First-principles data

| crystal | symmetry | method | result |
|---|---|---|---|
| BeHgGeS4 | I-4 | DFT (PBEsol) | elastic constant C13 41.32 GPa; elastic constant C33 70.30 GPa; elastic constant C44 36.73 GPa; Poisson's ratio (Voigt–Reuss–Hill average) 0.275; aggregate compressional wave velocity V_P 4.221 km/s; transverse wave speed c_T in a polycrystalline solid 2.351 km/s |
| RbCsSc2Se4 | #187 | DFT (LDA) | elastic constant C13 29.19 GPa; elastic constant C33 97.03 GPa; elastic constant C44 31.19 GPa; Poisson's ratio (Voigt–Reuss–Hill average) 0.251; aggregate compressional wave velocity V_P 4.209 km/s; transverse wave speed c_T in a polycrystalline solid 2.427 km/s |
| BaScSe2 | R-3m | hybrid DFT (HSE06) | elastic constant C13 46.37 GPa; elastic constant C33 105.2 GPa; elastic constant C44 50.82 GPa; Poisson's ratio (Voigt–Reuss–Hill average) 0.250; aggregate compressional wave velocity V_P 4.494 km/s; transverse wave speed c_T in a polycrystalline solid 2.595 km/s |
| KCuCl2 | #122 | DFT (PBEsol) | elastic constant C13 17.99 GPa; elastic constant C33 20.85 GPa; elastic constant C44 9.51 GPa; Poisson's ratio (Voigt–Reuss–Hill average) 0.347; aggregate compressional wave velocity V_P 3.398 km/s; transverse wave speed c_T in a polycrystalline solid 1.645 km/s |
| Ba2ZrSnN4 | #82 | DFT (PBEsol) | elastic constant C13 71.51 GPa; elastic constant C33 69.34 GPa; elastic constant C44 34.26 GPa; Poisson's ratio (Voigt–Reuss–Hill average) 0.352; aggregate compressional wave velocity V_P 4.428 km/s; transverse wave speed c_T in a polycrystalline solid 2.118 km/s |
| Sr3VPO8 | #160 | hybrid DFT (HSE06) | elastic constant C13 57.39 GPa; elastic constant C33 190.8 GPa; elastic constant C44 32.81 GPa; Poisson's ratio (Voigt–Reuss–Hill average) 0.312; aggregate compressional wave velocity V_P 5.540 km/s; transverse wave speed c_T in a polycrystalline solid 2.895 km/s |
| Zr2TiMnAl3 | #183 | DFT (PBEsol) | elastic constant C13 59.04 GPa; elastic constant C33 208.6 GPa; elastic constant C44 80.00 GPa; maximum phonon frequency at Γ (simulation cell) 489.8 cm^-1; largest local spin magnetic moment μ_spin 1.999 μB; Poisson's ratio (Voigt–Reuss–Hill average) 0.208 |
| Co2CrS4 | #111 | rVV10 | elastic constant C13 20.15 GPa; elastic constant C33 31.31 GPa; elastic constant C44 5.32 GPa; maximum phonon frequency at Γ (simulation cell) 465.6 cm^-1; largest local spin magnetic moment μ_spin 0.750 μB; Poisson's ratio (Voigt–Reuss–Hill average) 0.315 |